Simulation summary

RPBE//r²SCAN+rVV10 predicts that the reaction O-H* + SiMe3(NMe2) + H2O → O-SiMe3* + HNMe2 + H2O (first ligand exchange) on α-cristobalite SiO2(101) with 4.9 single silanols per nm² (1.63 nm² cell) (remark: r2SCAN+rVV10 missed its lab check on barriers; a lower path may exist) has an activation barrier (from an intermediate) of 0.87 eV, a transition-state energy (relative to the separated reactants) of 0.63 eV, a reverse barrier (from the adsorbed products) of 1.22 eV and an overall barrier (largest rise from any state to a later one, desorption included) of 1.00 eV.
RPBE//r²SCAN+rVV10 predicts that the etch step (*Si)2(*SiH)Si(OH) + HF(g) + HF(g) → (*Si)(*SiH)SiF(OH) + *SiH + HF(g) (HF breaking the Si-Si back bond, with a second HF as the proton's relay) on Si(100)-(2×1), with one OH and one H on each dimer, and every OH on the same side of the row (1.18 nm² cell) (remark: r2SCAN+rVV10 missed its lab check on barriers) has an activation barrier (from the adsorbed state) of 1.72 eV, a transition-state energy (relative to the separated reactants) of 0.96 eV and a reverse barrier (from the adsorbed products) of 1.32 eV.
RPBE//r²SCAN+rVV10 gives the reaction GeH4(g) → GeH3* + H* (dissociative adsorption; GeH3 goes to the Ge atom and H to the Si atom) at the two atoms of one dimer (bare Ge and bare Si) on bare Ge(001)-2×1 surface (surface supercell of 2.56 nm²) (remark: r2SCAN+rVV10 missed its lab check on barriers) an activation barrier (from the adsorbed state) of 0.34 eV, a transition-state energy (relative to the separated reactants) of 0.51 eV, a reverse barrier of 1.81 eV and an overall barrier (largest rise from any state to a later one) of 0.51 eV.
r²SCAN+rVV10 gives the etch step (*N)2(*NH)Ge(NH2) + HF(g) + H2O(g) → (*N)2(*NH)GeF + H2O(g) + NH3(g) (HF replacing NH2, with H2O as the proton's relay; Ge in place of the reacting Si atom) on β-Si3N4(0001) surface with 6.0 NH2 groups and 6.0 NH groups per nm² (in-plane cell area of 1.50 nm²) (remark: this method missed its lab check on barriers) an activation barrier (from the adsorbed state) of 0.77 eV, a transition-state energy (relative to the separated reactants) of -0.64 eV, a reverse barrier (from the adsorbed products) of 0.82 eV and an overall barrier (largest rise from any state to a later one, desorption included) of 0.80 eV.